Computed values

formula & system & method & remark & shortest bond length Al-O [Å] & longest bond length Al-O [Å] \\
\hline
bare α-Al2O3(0001) & surface Al atom (bonded to 5 O; 1.4 Å below the adsorbate-free surface's top heavy atom) beside reacted Ta(NMe2)5 (split into C8H24N4Ta (on Al and O) and C2H6N (on Al)), coverage 0.73 per nm² & r2SCAN+rVV10 & other products may be lower & 1.82 & 1.92 \\